| Formula | Symmetry | Case | Functional | Remark | Relative energy E_rel (reference: Imma structure) [meV/atom] |
|---|---|---|---|---|---|
| cubic BaPbO3 | Pm-3m | - | GGA-PBE | - | 36.10 |
| cubic barium stannate | Pm-3m, cubic | - | SevenNet-l3i5 (machine-learned potential) | - | 0.00 |
| WMo | Imma | started as C2/m | EAM (force field) | - | 0.00 |
| alpha-quartz silica | P3221, trigonal | - | GGA-PBEsol | - | -5.00 |
| Ca3GeS | Pm-3m | - | r²SCAN | - | 178.3 |
| SRO | Cmcm, orthorhombic | - | SevenNet-l3i5 (machine-learned potential) | - | 20.72 |
| TaW | Pm-3m, cubic | - | GGA-PBEsol | doubtful: it includes the strain energy of another functional's geometry | 3.58 |